Computed values

Formula	Case	Method	Remark	Result
InGaZnO$_{4}$ in a low-density amorphous state at 5.53 g/cm³	Zn atom (neighbours O at 1.93, 1.96, 1.97 and 2.09 Å; nearest metal In at 3.00 Å; 2.29 Å from the defect) at interstitial H (charge +1; as a hydroxyl; nearest metals Zn at 2.3 Å, Ga at 2.4 Å, Zn at 2.8 Å, Zn at 2.9 Å and Zn at 3.1 Å)	DFT-r2SCAN	not checked against measurements; a learned potential made the glass; without the cell's charged background, about 0.2 eV higher per unit of positive charge; with the core hole its sign may differ	initial-state Zn 1s binding-energy shift (relative to its element's mean in the defect-free film) 0.32 eV; initial-state Zn 1s binding-energy shift (relative to the same atom without the defect) 0.53 eV
α-quartz SiO$_{2}$	V$_{\mathrm{O}}$–V$_{\mathrm{Si}}$, net spin 0 μB at charge +2 and 1 μB at charge +1, in a metastable form at charge +2	DFT-HSE06	a lower electronic state was found; it has rearranged away from the named sites; one charge is never the lowest (negative U); an unsure charge correction; from an extrapolated curve; such values missed their lab check	relaxation energy (charge +2, from the geometry of charge +1) 4.18 eV